Calculated properties

cubic AgSm3N in No. 221 by DFT-r2SCAN → density 8.06 g/cm³, states at Fermi level 1.18 per eV per atom
CuGeO3 in P21/c, (100) surface by r2SCAN+U+rVV10 → surface energy 0.90 J/m2
hexagonal Re2Hf in No. 194 by DFT-r2SCAN → density 17.83 g/cm³, energy above competing phases -127 meV/atom, cohesive energy 7.59 eV/atom, states at Fermi level 0.67 per eV per atom
monoclinic NbSbO5 in No. 15 by DFT-r2SCAN → formation energy -2.16 eV/atom
orthorhombic Sn2ZrS4 in No. 55 by DFT-HSE06 → calculated band gap 0.95 eV
tetragonal SnMgCu2Te4 in No. 121 by HSE06+D3 → volume 28.6 Å³/atom
cubic Zn3HgSe4(100) surface in No. 215 by DFT (LDA) → surface energy 0.59 J/m2
tetragonal Al11Ti5(114) surface in No. 99 by RPBE (remark: on the second side of (114), next to Al and Ti) → barrier to splitting adsorbed N2 in RPBE 0.39 eV, transition-state energy for splitting N2 in RPBE -0.447 eV, energy of N2's fragments side by side in RPBE -2.88 eV
monoclinic IrYO4 in No. 14 by DFT-r2SCAN → largest atomic moment 0.63 μB, magnetisation 0.00 T, lead of parallel spins over the best other order -42 meV per magnetic atom
YCoSn in Pnma, (101) surface by DFT-r2SCAN → adsorption energy of whole NH3 in r2SCAN -1.08 eV
monoclinic Cu2Tb3Ge4 in No. 12 by DFT-r2SCAN → density 8.38 g/cm³, energy above competing phases -16 meV/atom, states at Fermi level 0.37 per eV per atom
tetragonal Ir3Co in No. 123 by DFT-r2SCAN → formation energy 0.03 eV/atom
Mn2Te3O8 in C2/c, (001) surface by DFT-r2SCAN → surface energy 0.39 J/m2
rhombohedral SmGeO(10-11) surface in No. 166 by DFT-r2SCAN → surface energy 0.99 J/m2
hexagonal Ni2CaSi in No. 194 by DFT (LDA) → formation energy -0.60 eV/atom
trigonal Tl2Se in No. 164 by rev-vdW-DF2 → exfoliation energy 18.2 meV/Å²
tetragonal RhNi2Hf in No. 123 by DFT-PBEsol → bulk modulus 216 GPa
hexagonal Ga3Ti2Zr3(21-30) surface in No. 193 by DFT-r2SCAN → surface energy 2.02 J/m2
tetragonal Mo3Ta2(103) surface in No. 139 by DFT-r2SCAN → surface energy 3.32 J/m2
Fe2Co2Al in R-3m, (01-15) surface by RPBE → adsorption energy of H by RPBE -0.53 eV
rhombohedral In3ScS6 in No. 148 by DFT-HSE06 → calculated band gap 2.18 eV
YPdAu in Cmcm, (011) surface by DFT-r2SCAN → surface energy 1.10 J/m2
orthorhombic CoTiP in No. 62 by DFT-r2SCAN → net magnetic moment 0.00 μB/atom
tetragonal SnAuZnCuSe4(213) surface in No. 82 by r2SCAN+rVV10 → surface energy 0.48 J/m2
monoclinic Rh31Mg32YSi32 in No. 8 by DFT-r2SCAN → net magnetic moment 0.00 μB/atom
M'-TaLuO4 by DFT-HSE06 → calculated band gap 5.75 eV
tetragonal GaNi4La2Si3 in No. 99, non-spin-polarized by DFT-r2SCAN → density 6.66 g/cm³, cohesive energy 5.04 eV/atom, states at Fermi level 0.768 per eV per atom
tetragonal PbZnSb2 in No. 122 by r2SCAN+rVV10 → bulk modulus 45 GPa
fergusonite NbLuO4 in No. 15, Pb_Lu defect by the study of a defect (r2SCAN, against HSE06's band edges) → defect's formation energy in mid-gap, under the growth that favours it 1.09 eV
orthorhombic VGdO3 in No. 62 by DFT-r2SCAN → elongation of the equilibrium shape 1.04, flatness of the equilibrium shape 1.05, mean surface energy of the equilibrium shape 1.479 J/m², formation energy of a 5 nm particle -3.115 eV per atom, sphericity of the equilibrium shape 0.94
tetragonal AuCu7 in No. 123 by r2SCAN+rVV10 → calculated band gap 0.00 eV
3R-MoSe2 in No. 160 by r2SCAN+rVV10 → shear modulus 34 GPa, Young's modulus 83 GPa